rhombohedral Ga1 P1 S1 Zn1 [R3m], -0.5% isotropic strain within the (0001) plane by DFT-LDA → energy relative to the unstrained cell 0.624 meV/atom, mean in-plane stress, positive in tension -0.962 GPa
monoclinic K₂SnCl₆, +2.4% isotropic strain within the (010) plane by PET-OMat-S (machine-learned potential) → energy relative to the unstrained cell 1.235 meV/atom, mean in-plane stress, positive in tension 0.273 GPa
CsCl-type TiCo, uniaxial strain ε = -1.5% along [111] by PET-OMat-S (machine-learned potential) → energy relative to the unstrained cell 1.708 meV/atom, uniaxial stress, positive in tension -2.755 GPa
NaH [Fm-3m], -1% biaxial strain in the (001) plane by SevenNet-0 (machine-learned potential) → energy relative to the unstrained cell 0.359 meV/atom, mean in-plane stress, positive in tension -0.416 GPa
trigonal ordered In₀.₂₅Ga₀.₇₅Se₀.₆₂₅S₀.₃₇₅ [P3m1], uniaxial strain ε = +0.8% along [112̄0] by SevenNet-0+D3(BJ) (machine-learned potential) → energy relative to the unstrained cell 0.327 meV/atom, uniaxial stress, positive in tension 0.525 GPa
Hf1 O2, sheet, under an in-plane biaxial strain of +1.2% by DFT (PBE) → energy relative to the unstrained cell 5.103 meV/atom, mean in-plane stress, positive in tension 2.353 N/m
tetragonal Ba1 O9 Sn3 Sr2 [P4/mmm], uniaxial strain ε = +1.6% along [110] by r2SCAN meta-GGA → energy relative to the unstrained cell 2.507 meV/atom, uniaxial stress, positive in tension 3.903 GPa
GeSi3O8 [P2/m], +2% biaxial strain in the (001) plane by rigid-ion Morse (force field) → energy relative to the unstrained cell 12.11 meV/atom, mean in-plane stress, positive in tension 11.07 GPa
Ga3AlP4 [Cm], +1.5% biaxial strain in the (001) plane by MACE-MPA-0 (machine-learned potential) → energy relative to the unstrained cell 4.299 meV/atom, mean in-plane stress, positive in tension 2.164 GPa
tetragonal Co1 Fe2 Pd1 [P4/mmm], uniaxial strain ε = -0.8% along [100] by EAM (force field) → energy relative to the unstrained cell 0.118 meV/atom, uniaxial stress, positive in tension -0.435 GPa
CoSb2Te4, sheet, +1.5% biaxial strain in its plane by MACE-MPA-0 (machine-learned potential) → energy relative to the unstrained cell 2.676 meV/atom, mean in-plane stress, positive in tension 1.331 N/m
SnGeSSe3 [P3m1], -0.8% biaxial strain in the (0001) plane by PBE+D3(BJ) → energy relative to the unstrained cell 1.330 meV/atom, mean in-plane stress, positive in tension -1.126 GPa
trigonal Al2 Ga1 In9 Se9 Te3 [P31m], +2% isotropic strain within the (0001) plane by MACE-MPA-0+D3(BJ) (machine-learned potential) → energy relative to the unstrained cell 5.849 meV/atom, mean in-plane stress, positive in tension 1.486 GPa
orthorhombic Cu3 Ni3 Sn2 [Amm2], +2.4% isotropic strain within the (100) plane by MACE-MPA-0 (machine-learned potential) → energy relative to the unstrained cell 8.845 meV/atom, mean in-plane stress, positive in tension 4.013 GPa
orthorhombic ordered SnS₁.₅Se₀.₅ [Imm2], +1.5% isotropic strain within the (001) plane by r2SCAN meta-GGA → energy relative to the unstrained cell 2.283 meV/atom, mean in-plane stress, positive in tension 1.013 GPa
monoclinic Cd1 Pb1 Te2 [C2/m], biaxially strained by -1.5% in the (001) plane, cell otherwise fixed by DFT (PBE) → energy relative to the unstrained cell 5.016 meV/atom, mean in-plane stress, positive in tension -1.656 GPa
ScAlO3 perovskite [Pnma], +2.4% biaxial strain in the (001) plane, other dimensions held by DFT (PBE) → energy relative to the unstrained cell 15.14 meV/atom, mean in-plane stress, positive in tension 10.48 GPa
MgZn4O5 [R3m], +4.5% biaxial strain in the (0001) plane by rigid-ion Morse (force field) → energy relative to the unstrained cell 34.34 meV/atom, mean in-plane stress, positive in tension 9.976 GPa
orthorhombic ordered Sc₀.₂₅In₀.₅Ga₀.₂₅N [Cmmm], +1.2% isotropic strain within the (001) plane by CHGNet 0.3.0+D3(BJ) (machine-learned potential) → energy relative to the unstrained cell 1.615 meV/atom, mean in-plane stress, positive in tension 1.850 GPa
rhombohedral As1 Bi1 Fe2 O6 [R3], biaxially strained by +3% in the (0001) plane, cell otherwise fixed by PET-OMat-S (machine-learned potential) → energy relative to the unstrained cell 15.57 meV/atom, mean in-plane stress, positive in tension 6.058 GPa
BaSrSi4 [I-4m2], -1.5% biaxial strain in the (001) plane by PET-OMAD-S (machine-learned potential) → energy relative to the unstrained cell 3.496 meV/atom, mean in-plane stress, positive in tension -1.655 GPa
zinc-blende AlAs [F-43m], +0.75% biaxial strain in the (001) plane by DFT (PBE) → energy relative to the unstrained cell 0.846 meV/atom, mean in-plane stress, positive in tension 0.782 GPa
orthorhombic O6 Pb1 Ru2 Sr1 [Amm2], +2.4% isotropic strain within the (001) plane by MACE-MPA-0 (machine-learned potential) → energy relative to the unstrained cell 9.535 meV/atom, mean in-plane stress, positive in tension 5.056 GPa
ZrMoGeSi3 [Amm2], -0.75% uniaxial strain along [100] by PET-OMAD-S (machine-learned potential) → energy relative to the unstrained cell 0.632 meV/atom, uniaxial stress, positive in tension -1.811 GPa